Formula  Symmetry  Case  Method  Remark  Result
ZrHf2S5Se  P3m1  I-on-Se substitution, 1/4 substitution  r2SCAN meta-GGA  doubtful  total spin magnetic moment of the cell 0.319 μ_B; largest local magnetic moment (spin contribution) 0.036 μ_B
MnBi2Se2Te2  R3m  -  MACE-MPA-0+D3(BJ) (machine-learned potential)  -  elastic modulus C44 23.14 GPa